1. Hf2ZrTiSe8 in P2/m, #10, two-dimensional crystal, layer count 1: DFT-LDA E_vac − E_CBM 5.48 eV
2. KSnH in Ama2, #40, (100)-oriented surface, t_film = 7.0 Å: sX-LDA E_vac − E_CBM 1.75 eV
3. Ag2AlBSe4 in I-4, #82, (100)-oriented surface, t_film = 11.5 Å: HSE03 E_vac − E_CBM 4.73 eV
4. NaCd4As3 in R-3m, #166, (11-20)-oriented surface, t_film = 11.1 Å: hybrid DFT (HSE06) E_vac − E_CBM 4.46 eV
5. Cs2SiH6 in P-3m1, #164, (11-20)-oriented surface, t_film = 5.7 Å: PBEsol+D3 E_vac − E_CBM 1.27 eV
6. PbCdSn2Te4 in C2/m, #12, (010)-oriented surface, t_film = 11.1 Å: HISS E_vac − E_CBM 4.08 eV
7. Al2AsBi in I-42d, #122, (110)-oriented surface, t_film = 4.3 Å: DFT (r2SCAN) E_vac − E_CBM 3.49 eV
8. LaVO4 in P4/nbm, #125, (100)-oriented surface, t_film = 5.7 Å: DFT (PBEsol) E_vac − E_CBM 3.84 eV